Calculated properties

Calculations on bcc Mo(110) with one adsorbed S atom per cell (112 Å² surface cell) with r2SCAN + Boltzmann transport (remark: this method missed its lab check) yield a diffuseness 1 - p of electron scattering (share of drift momentum lost, 0 if specular) of 0.285, an added resistivity times thickness per surface of a thick film (averaged over current directions) of 3.01 μΩ cm nm, an added resistivity times thickness per surface of a thick film (current along [001]) of 3.53 μΩ cm nm, an added resistivity times thickness per surface of a thick film (current along [1-10]) of 2.48 μΩ cm nm, a diffuse-scattering cross-section per defect of 20.1 Å² and a rise in resistivity times thickness over the clean surface's, scaled to one defect per nm² of 2.12 μΩ cm nm.